Computed values

compound; symmetry; theory; formation energy from the elements [eV/atom]
CuGaSnSe4; I-4; r2SCAN+rVV10; -0.50
YAsTe; Cmcm; PBE; -1.12
LaCoCu; P-6m2; PBE; -0.03
calcite-type GaBO3; -; r2SCAN; -2.34
InOBr; Pmmn; r2SCAN+rVV10; -1.51
BeGaAlTe4; I-4; r2SCAN+rVV10; -0.46
PbCdI4; C2/m; r2SCAN+rVV10; -0.71
Ca2SmRh2; C2/m; PBEsol; -0.42
MgZrAs2; I4_1/amd; r2SCAN; -0.96
TcAl6; Cmcm; r2SCAN; -0.28
Na5Pb2Cl13; P-1; r2SCAN+rVV10; -1.49
SmPdZn; P-62m; r2SCAN; -0.74
CuAlSiSe4; I-4; HSE06+D3; -0.64
HgZnPo2O6; R3; r2SCAN+D4; -1.04
BaP; Fm-3m; r2SCAN+rVV10; -0.80
Sr2O(O2); P4/mmm; r2SCAN+rVV10; -2.44
CsPd4Sb4; P2/m; r2SCAN+rVV10; -0.33
BaNi2Ge2; I4/mmm; PBE; -0.47
Hg2ScTaO6; R-3; r2SCAN+rVV10; -2.25
TmCu2Si2; I4/mmm; r2SCAN; -0.61
Y3Te2Se2; R-3m; optB86b-vdW; -1.60
CaMg2Al20; P3m1; r2SCAN; -0.03
TbCo2Ge2; I4/mmm; r2SCAN; -0.57
ZnSnF6; R-3; HSE06; -2.58